Calculated properties

Within PET-OMat-S (machine-learned potential), Heusler Co2FeGe is found to have an average volume per atom of 11.8 Å³/atom. Within PET-OMat-S (machine-learned potential), Ga4PAs2Sb [P-4m2] is found to have a compression modulus of 58 GPa. Within DFT (PBEsol), Cs2GeF4Br2 [I4/mmm] is found to have a CBM effective mass of 0.67 m_e. Within DFT (PBEsol), Sc2AsPSe6Te2 [P1] is found to have a theoretical bandgap of 0.40 eV. Zr2Nb2C3 [R3m] was studied in PET-OMAD-S (machine-learned potential), where its C44 equals 46.95 GPa, its Poisson's ratio (Voigt–Reuss–Hill average) equals 0.313, its longitudinal sound speed in the polycrystalline material equals 6.360 km s⁻¹, its transverse sound velocity v_t of the polycrystalline aggregate equals 3.318 km s⁻¹ and its Debye temperature from elastic wave velocities equals 466.4 K. Within DFT (PBEsol), Al2Ca3As4 [C2/c] (+1.2% biaxial strain in the (010) plane) (remark: without LO-TO splitting) is found to have a highest phonon wavenumber at q = 0 (without LO–TO splitting) of 358 cm^-1. Within OFR2, InZn2YMg [I-4m2] is found to have a DOS within ~0.2 eV of E_F of 0.446 states/eV per atom. Within TASK, Sb2Se3 [Fdd2] is found to have a theoretical direct band gap of 1.271 eV. In experiments on Sb2Se3 (orthorhombic, Pnma), the smallest direct gap is 1.17 eV (298 K). BeO [F-43m] was studied in DFT (PBEsol), where its theoretical bandgap equals 6.76 eV. In experiments on BeO (wurtzite, P63mc), the band gap is 10.63 eV (77 K, direct). Within DFT (r2SCAN), Zn3TeS2 [I212121] (+1% biaxial strain in the (001) plane) is found to have an average volume per atom of 20.5 Å³/atom. Within hybrid DFT (HSE06), MnP-type PdSi (-2.4% biaxial strain in the (100) plane) is found to have a theoretical bandgap of 0.00 eV. As measured, unstrained PdSi (B31, Pnma) has a band gap of 0 eV (a metal, no gap). Within PET-OMat-S (machine-learned potential), ZnCuIrZr [I-4m2] (remark: without LO-TO splitting) is found to have a highest phonon wavenumber at q = 0 (without LO–TO splitting) of 222 cm^-1. Within DFT (PBEsol), Rh2Cu [P-3m1] is found to have a ρ_0λ within the basal plane of 5.302 10⁻¹⁶ Ω m² and a ρλ figure of merit for c-axis transport of 6.371 10⁻¹⁶ Ω m². Within LAK, MgZnGe2As4 [I-4] is found to have an orientationally averaged effective hole mass (harmonic average) of 0.160 m_e and a ΔH_mix relative to MgGeAs2 (I-42d) and ZnGeAs2 (I-42d) of 7.756 meV per atom. Within DFT (r2SCAN), Cu6Ni4ZrHf [Immm] is found to have a formation energy per atom of -0.17 eV atom⁻¹. Cu3N [Pm-3m] (+2.25% biaxial strain in the (001) plane) was studied in hybrid DFT (HSE06), where its frequency of the lowest Γ-point optical mode (negative values denote imaginary frequencies) equals 103.2 cm^-1. Within DFT (PBEsol), SnTlScBr6 [P312] (+1.5% uniaxial strain along [1-100], other dimensions held) is found to have a ΔE vs. the undeformed cell of 0.738 meV per atom and an axial stress under uniaxial loading (tensile positive) of 0.449 GPa. SrNiGe3 [I4mm] was studied in PET-OMat-S (machine-learned potential), where its C44 equals 40.11 GPa, its Poisson's ratio (Voigt–Reuss–Hill average) equals 0.292, its longitudinal sound speed in the polycrystalline material equals 4.385 km s⁻¹, its transverse sound velocity v_t of the polycrystalline aggregate equals 2.378 km s⁻¹ and its Debye temperature from elastic wave velocities equals 293.6 K. Within RPA@PBEsol, Co2MoMn [P4/mmm] (remark: doubtful: it includes the strain energy of another functional's geometry) is found to have a ΔH_mix relative to MoCo (P4/mmm) and MnCo (P4/mmm) of -33.28 meV per atom. AlGa3PAs3 [R3m] was studied in DFT (PBEsol), where its ρ_calc equals 4.630 g/cm^3, its avg. NN distance r_NN equals 2.413 angstrom, its a-axis lattice constant equals 3.966 angstrom, its unit-cell edge length c equals 38.86 angstrom and its average Ga-site bond length (4 nearest neighbors) equals 2.425 angstrom. Within DFT (PBEsol), Co8Mo [I4/mmm] is found to have a ρ_calc of 9.751 g/cm^3, an avg. NN distance r_NN of 2.426 angstrom, an a-axis lattice constant of 7.434 angstrom, a unit-cell edge length c of 3.497 angstrom and an average Mo-site bond length (12 nearest neighbors) of 2.507 angstrom. Within DFT (PBEsol), SrIn2O4 [Pnma] (+1.6% biaxial strain in the (001) plane, other dimensions held) is found to have a ΔE vs. the undeformed cell of 6.503 meV per atom and an avg. in-plane stress (+ = tension) of 4.750 GPa. Within MACE-MPA-0 (machine-learned potential), Ga2YGe2 [P-3m1] is found to have an average volume per atom of 21.4 Å³/atom. Within MACE-MPA-0 (machine-learned potential), SnY2CaO6 [R3] (+3% biaxial strain in the (10-10) plane) is found to have a frequency of the lowest Γ-point optical mode (negative values denote imaginary frequencies) of 128.0 cm^-1.